SevenNet-0 (machine-learned potential) gives ordered Mg0.5Zn0.5S (P-4m2, tetragonal) an atomic volume of 22 A^3/atom.